Compound  Case  Functional  Remark  Quadrupole coupling C_Q of ¹⁷O [MHz]  Field-gradient asymmetry η
non-crystalline In-Zn oxide of metal composition In:Zn = 2:1  O atom (bonded to 3 In and 1 Zn; 2.63 Å from the defect) at an O vacancy holding one H (charge +1; as H on metal; the missing O was bonded to 4 In and 1 Zn; nearest metals Zn at 2.1 Å, In at 2.3 Å, In at 2.3 Å, In at 2.5 Å and In at 2.7 Å)  r²SCAN  such values missed their lab check; a learned potential made the glass; the sign means little, as η is near 1  1.13  0.94